DFT results

We ran optB88-vdW//rev-vdW-DF2 on the reaction Co(tmeda)Cl2* + Si* → Co(tmeda)Cl* + SiCl* on Co/Si-terminated CoSi(100) precovered with 14.1 Si per nm² (1.56 nm² cell, tmeda: tetramethylethylenediamine) (remark: the same calculation in rev-vdW-DF2 missed its lab check on clean surfaces' barriers; the surface itself rearranges; an adsorbed state may be short-lived) and found that its Ea relative to separately adsorbed reactants is 0.47 eV.
We ran r²SCAN+rVV10//rev-vdW-DF2 on *CH2C(O)CC(CH)O + *O → *CH2C(O)CC(C)O + *OH on Mo(110) (remark: the same calculation in rev-vdW-DF2 missed its lab check) and found that its Ea relative to separately adsorbed reactants is 1.40 eV.
We ran optB88-vdW//rev-vdW-DF2 on the reaction Ta(N(CH3)2)2* + H* → Ta(N(CH3)2)* + HN(CH3)2* on Si-terminated TaSi2(10-12) (remark: the same calculation in rev-vdW-DF2 missed its lab check) and found that its Ea relative to separately adsorbed reactants is 1.25 eV.
We ran optB88-vdW//rev-vdW-DF2 on the step in which adsorbed Ti(CH3)(NH)Cl3 and adsorbed H react to give adsorbed Ti(NH)Cl3 and adsorbed CH4 on N/Ti-terminated TiN(100) (remark: the same calculation in rev-vdW-DF2 missed its lab check) and found that its Ea relative to separately adsorbed reactants is 1.11 eV.